Calculated properties

Within r2SCAN+D3(BJ), a sheet of Zr4S7Se in Cm (2 layers) is found to have an ionization potential (IP) of 6.61 eV.
the (010) monoclinic GaInTe₃ surface in No. 14 (8.1 Å film) was studied in WC, where its ionization potential (IP) equals 5.38 eV.
Within sX-LDA, the (110) tetragonal Ag₂As₂Si surface in No. 122 (14.4 Å film) is found to have an ionization potential (IP) of 5.34 eV.
Within rVV10, a two-dimensional crystal of monoclinic GeI₄Pb in No. 12 (2 layers) is found to have an ionization potential (IP) of 6.20 eV.
Within r2SCAN+D4, a two-dimensional crystal of monoclinic CaF₁₂Sb₂ in No. 5 (1 layer) is found to have an ionization potential (IP) of 11.24 eV.
the (100) tetragonal LiNaTe surface in No. 129 (6.7 Å film) was studied in r²SCAN, where its ionization potential (IP) equals 4.76 eV.
Within sX-LDA, a sheet of CaPb2Br6 in C2/m (1 layer) is found to have an ionization potential (IP) of 7.69 eV.
Within HSEsol+SOC, the (100) orthorhombic Pb₃S₂Se surface in No. 71 (8.4 Å film) is found to have an ionization potential (IP) of 5.05 eV.
Within TASK, the (100) orthorhombic CdHgS₂ surface in No. 33 (7.2 Å film) is found to have an ionization potential (IP) of 5.92 eV.
Within HSE06+D3, a sheet of HfSn2PtSe8 in Cm (1 layer) is found to have an ionization potential (IP) of 6.24 eV.
Within HSE, the (010) monoclinic Pb₅SSe₂Te₂ surface in No. 12 (8.8 Å film) is found to have an ionization potential (IP) of 4.98 eV.
the (001) orthorhombic Al₄GaN₅ surface in No. 71 (21.7 Å film) was studied in GGA-PBEsol, where its ionization potential (IP) equals 4.58 eV.
The (010) surface of BeHgS2 in Pmn21 (22.9 Å film) was studied in HSE, where its ionization potential (IP) equals 5.96 eV.
A two-dimensional crystal of Hf₂SSe₃ was studied in r²SCAN, where its ionization potential (IP) equals 6.05 eV.
Within revTPSS, the (001) orthorhombic AgCl₂Cs surface in No. 63 (11.1 Å film) is found to have an ionization potential (IP) of 5.43 eV.
A two-dimensional crystal of rhombohedral Bi₂GeS₄ in No. 166 (1 layer) was studied in r2SCAN+rVV10, where its ionization potential (IP) equals 6.24 eV.
Within r²SCAN, the (010) surface of SrCuInSe3 in P21/m (4.0 Å film) is found to have an ionization potential (IP) of 5.28 eV.
Within HSE, the (010) monoclinic CdPb₅S₆ surface in No. 12 (12.3 Å film) is found to have an ionization potential (IP) of 4.97 eV.
The (11-20) surface of La2ZnCrO6 in R-3 (8.3 Å film) was studied in HSE, where its ionization potential (IP) equals 6.37 eV.
the (001) scheelite-type O₄ScV surface (7.9 Å film) was studied in LDA, where its ionization potential (IP) equals 8.13 eV.
the (010) monoclinic SeTeZn₂ surface in No. 8 (4.1 Å film) was studied in SG4, where its ionization potential (IP) equals 5.51 eV.
The (010) surface of CaAg2GeF8 in Cmmm (3.8 Å film) was studied in GGA-PBEsol, where its ionization potential (IP) equals 6.33 eV.
the (100) tetragonal PbSe₅Sr₄ surface in No. 87 (9.8 Å film) was studied in BEEF-vdW, where its ionization potential (IP) equals 4.59 eV.
Within r²SCAN, the (100) orthorhombic AsAu₂RbS₄ surface in No. 23 (9.3 Å film) is found to have an ionization potential (IP) of 5.46 eV.
Within rVV10, a sheet of VSnPtS6 in Cm (1 layer) (remark: doubtful) is found to have an ionization potential (IP) of 5.98 eV.
The (010) surface of Rb2NaMnO4 in P21/m (5.9 Å film) was studied in GGA-PBEsol, where its ionization potential (IP) equals 2.95 eV.
Within r²SCAN, the (001) tetragonal K₂O₄U surface in No. 139 (6.6 Å film) is found to have an ionization potential (IP) of 4.10 eV.
A thin film exposing the (100) face of PtSSi (about 9 Å thick) was studied in GGA-PBEsol, where its ionization potential (IP) equals 4.94 eV.
Within r2SCAN+rVV10, the (100) surface of SrCrMn2F8 in Cmmm (10.5 Å film) (remark: not the ground state) is found to have an ionization potential (IP) of 3.74 eV.
Within HSE12s+SOC, a two-dimensional crystal of monoclinic Ga₃In₅Se₆Te₂ in No. 8 (1 layer) (remark: doubtful) is found to have an ionization potential (IP) of 6.17 eV.
the (112̄0) trigonal Al₂AsGa₂P₃ surface in No. 156 (5.8 Å film) was studied in HISS+SOC, where its ionization potential (IP) equals 6.34 eV.
Within TM, the (110) tetragonal CdPb₄S₅ surface in No. 79 (6.5 Å film) is found to have an ionization potential (IP) of 4.70 eV.